DFT results

PBEsol gives adsorbed atomic B on the (111) surface of Cu (Fm-3m) (unreconstructed, with the A step (close-packed, with a square microfacet), on the vicinal (557) surface with terraces 12.4 Å wide, one B per 7.6 Å of step, with B in the terrace's middle, bonded to 4 Cu of the terrace) (remark: not checked against measurements) an E − E(most stable terrace site) of 0.00 eV.